Calculated properties

[rev-vdW-DF2] Ir(acac)(CO)* → Ir(CO)* + acac* on Ir(111), acac: acetylacetonate (remark: the saddle has no imaginary mode on a rigid slab): breaking Ir-O bond distance at the TS = 2.97 Å, Q_ads^TS (Bader, net) = -0.29 e, change in forward activation energy on including zero-point energy = -0.06 eV